PW91 run on Pt2Sn3 (P63/mmc), (0001) surface, 13.0 Å slab finished: theoretical energy gap = 0.00 eV
DFT (LDA) run on ZnPS3 (C2/m), sheet, 2 layers finished: valence band maximum below the vacuum level = 6.19 eV